First-principles data

crystal & symmetry & method & remark & energy of mixing from Zr3SiO8 and Hf3SiO8 in the P-43m structure [meV/atom] \\
\hline
ordered Hf$_{1.5}$Zr$_{1.5}$SiO$_8$ & F222 & LAK & doubtful: it includes the strain energy of another functional's geometry & 0.860 \\